Compound & Case & Functional & Remark & Result \\
\hline
clean (100) surface of TiN & reaction [C5H4N]* + Mo(cht)(CO)3 → [C5H4N]Mo(cht)(CO)2* + CO (Mo(cht)(CO)3 = tricarbonyl(cycloheptatriene)molybdenum) at a full inhibitor layer of pyridine (bound by pyridine → C5H4N* + ½ H2; 4.5 per nm²), A = 1.78 nm², P = 10 Pa & transition-state theory on r²SCAN+rVV10 & not checked against measurements; from a constrained structure, not a true saddle; its electronic state is in doubt; the final products' energy is unknown; with estimated vibrations & log10 of the net turnover frequency in s⁻¹ at 150 °C, neglecting competing reactions -63.3; log10 of the net turnover frequency in s⁻¹ at 250 °C, neglecting competing reactions -51.8; log10 of the net turnover frequency in s⁻¹ at 350 °C, neglecting competing reactions -44.0 \\
O-Mo(NtBu)2(NMe2)* on amorphous HfO$_2$ (6.7 OH nm⁻²) formed from (tBuN)2(NMe2)2Mo and O-H* by HNMe2 elimination & H2 adsorbed, A = 2.39 nm², P = 10 Pa & transition-state theory on r²SCAN+rVV10 & not checked against measurements; one patch of a glass that a learned potential made; the reference surface relaxed to a lower form & lg θ$_{eq}$ for molecular adsorption at 250 °C, with no reactions considered -7.6 \\
bare Cu(111) & reaction Ru(tmm)(CO)3 → Ru(tmm)(CO)2* + CO* (Ru(tmm)(CO)3 = tricarbonyl(trimethylenemethane)ruthenium) at a full inhibitor layer of acetylacetone (enol) (bound by Hacac → C5H7O2* + ½ H2; 2.7 per nm²), 1.48 nm² cell & r²SCAN+rVV10 & not checked against measurements; the inhibitors move aside, over an unknown barrier; the top may be a constrained point on the way into the layer & E$_{TS}$(inhibited) − E$_{TS}$(uninhibited), each at its best site 0.89 eV \\
bare (0001) face of ruthenium & reaction Ru(acac)3 → Ru(acac)2* + acac* (Ru(acac)3 = tris(acetylacetonato)ruthenium) at a full inhibitor layer of aniline (bound by aniline → C6H6N* + ½ H2; 1.9 per nm²), less one molecule per cell,, A = 1.57 nm², P = 10 Pa & transition-state theory on optB88-vdW//r²SCAN+rVV10 & not checked against measurements; with estimated vibrations & activation energy of the reaction from the adsorbed state, from the local Arrhenius slope at 250 °C 0.85 eV; log10 k$_{fwd}$ (k$_{fwd}$ in s⁻¹, adsorbed reactant) at 250 °C 4.9; log10(forward TOF / s⁻¹) at 250 °C, without the back reaction 4.0 \\